{"formula": "orthorhombic Mg₄MnSe₂Te₃", "sg": "Imm2", "xc": "PBEsol+U", "remark": "not the ground state", "maximum spin magnetic moment on a single atom [Bohr magnetons]": 4.598}
{"formula": "orthorhombic Ba₂As₂O₇", "sg": "Imma", "xc": "r2SCAN+D3(BJ)", "remark": "doubtful: it includes the strain energy of another functional's geometry", "formation energy per atom [eV/atom]": -1.97}